Compound, Space group, System, Method, Remark, Result
1T-VSe2, P-3m1, +3% shear strain between [1-100] and [11-20], HISS, "doubtful: the cells may be in different spin or electronic states, so their differences needn't come from the stated change", largest spin moment on one atom 1.521 μB
tin germanide SnGe5, P3m1, under 6 GPa pressure, DFT-LDA, without LO-TO splitting, highest zone-center phonon 306 cm⁻¹